DFT results

monoclinic SnPtS3Se [Cm] | MACE-MPA-0+D3(BJ) (machine-learned potential) | volume 21.4 Å³ per atom
rhombohedral GeSiC2 [R3m] | PET-OMat-S (machine-learned potential) | volume 11.8 Å³ per atom
cubic TiFeNiAl [F-43m], biaxial ε∥ = +4.5%, (001) plane | DFT-r2SCAN | D_calc 5.996 g/cc | average nearest-neighbour interatomic distance 2.576 Å | smallest first-neighbour distance of aluminum 2.576 Å | d_max from Al to its first coordination shell 2.576 Å | out-of-plane strain normal to (001) -3.457 %
cubic HfIrSb [F-43m], cell parameters taken from TiIrSb | DFT-r2SCAN | lowest optical-branch frequency at the BZ center (negative for an imaginary mode) 187.2 cm⁻¹
CdPSeS2 [C2/m] | r2SCAN+D4 | volume 23.5 Å³ per atom
orthorhombic Cu2SnS3 (dicopper tin trisulfide) [Imm2], biaxial ε∥ = -1%, (001) plane | HISS | strain energy 1.117 meV/atom | average in-plane normal stress (+ tensile, − compressive) -0.886 GPa
La2PtSn3 [Imm2] | TM (remark: doubtful: it includes the strain energy of another functional's geometry) | E_form -0.84 eV per atom
tetragonal Ga2AlNP2 [I-4m2], -3.6% biaxial strain parallel to (001), zero out-of-plane strain | MN15-L | theoretical lowest direct band-gap energy E_dir 0.939 eV